Compound & Symmetry & Functional & Energy above hull [meV/atom] & Cohesive energy [eV/atom] & Density [g/cm³] \\
\hline
CsK$_2$AgCl$_4$ & Cmcm & r2SCAN+rVV10 & 21 & 3.26 & 3.05 \\